Calculated properties

PET-MAD-S 1.6 (machine-learned potential) predicts that a neutral Zn interstitial in Al2Zn3Te6 (No. 146) (33 atoms per supercell, pure elements as reference) has a ΔEf of 1.1 eV.
r2SCAN+SOC gives a neutral As vacancy in Ba2Au2SnAs (P-6m2) (24-atom cell, from the pure elements) (remark: doubtful: it includes the strain energy of another functional's geometry) a ΔEf of 2.1 eV.
MACE-MPA-0 (machine-learned potential) predicts that the neutral Li vacancy in RhLiNa2H6 (No. 225) (40 atoms per supercell, pure elements as reference) has a ΔEf of 1.2 eV.
DFT (r2SCAN) predicts that the neutral Ti vacancy in TaTiGe (No. 157) (27 atoms per supercell, pure elements as reference) has a ΔEf of 1.3 eV.
SevenNet-l3i5 (machine-learned potential) predicts that a neutral Ir-on-In antisite defect in InIrO4 (No. 109) (24 atoms per supercell, pure elements as reference) has a ΔEf of 1.2 eV.
SevenNet-l3i5 (machine-learned potential) gives a neutral Sn-on-S antisite defect (next to 3 Sn) in a sheet of Sn2HfS3Se3 (27 atoms per supercell, pure elements as reference) a ΔEf of 0.8 eV.
DFT-PBEsol gives the neutral Sb vacancy (site 3 of 3) in Rh3MnLa2Sb4 (No. 115) (30 atoms per supercell, pure elements as reference) a ΔEf of 3.1 eV.
PET-MAD-S 1.6 (machine-learned potential) predicts that the neutral Hf vacancy in Bi2NiZr3Hf3 (No. 157) (27 atoms per supercell, pure elements as reference) has a ΔEf of 2.8 eV.